Simulation summary

Q: What does r²SCAN give for a Zn atom (bonded to 4 O; 3.43 Å from the defect) at interstitial H (charge +1; as a hydroxyl; nearest metals Ga at 2.4 Å, In at 2.6 Å, Zn at 3.2 Å, Zn at 3.4 Å and Ga at 3.8 Å) in InGaZnO4 (amorphous, low density, 5.24 g/cm³) (remark: such values missed their lab check; a learned potential made the glass; the structure isn't a minimum in HSE06)?
A: The C_Q(⁶⁷Zn) is 27.7 MHz and the quadrupolar asymmetry is 0.64.

Task: estimate the r2SCAN+rVV10 result for MoO2Cl2 adsorbed on a full inhibitor layer of benzotriazole (bound by benzotriazole + OH* → C6H4N3* + H2O; 3.6 per nm²), less one molecule per cell, on amorphous Al2O3 with 7.2 OH per nm² (1.11 nm² cell) (remark: not checked against measurements; includes a rearrangement of the surface; one patch of a glass that a learned potential made; the slab has a lower form).
Answer: molecular adsorption energy (negative if bound) -1.33 eV

Task: estimate the HSE06 on r2SCAN geometries result for Ti-doped In2O3 (Ia-3, 9.5×10²⁰ cm⁻³, 3.12% of In sites substituted) (ordered array of neutral impurities, 6 nearest-neighbor O, pure host's r2SCAN lattice, local symmetry 2, spin-orbit coupling neglected) (remark: this method missed its lab check; another form is close in energy, and other methods may prefer it).
Answer: calculated doping-induced band gap change between the host-like band edges -0.015 eV

Q: What does r²SCAN give for a free-standing 1.15 nm thick (111) film of Al (Fm-3m) (5 atomic layers, with 7.3 O atoms/nm² adsorbed in an ordered layer on the top face) (remark: not checked against measurements)?
A: The adsorption energy per O atom relative to ½ O2 (negative = bound, no ZPE) is -4.82 eV.